Computed values

At the r²SCAN+rVV10 level, the band of the C-H stretch of CH2 bonded to C and N (mixed with the antisymmetric C-H stretch of CH2 bonded to two C; the highest in wavenumber of 3 such; 2 modes per cell) at the reacting site after the step O-H* + SiMe3(NC4H8) → O-SiMe2(NC4H8)* + CH4 on amorphous SiO2 with 4.1 OH per nm² (1.5 nm² cell) (remark: one small patch, and a learned potential made the glass; the product may have lower forms) shows an average bond length for the stretching mode of 1.093 Å, a bond-parallel Cartesian force constant k∥ between the two bonded atoms of 29.7 eV/Å² and an assigned motion's contribution to the vibrational band of 73 %.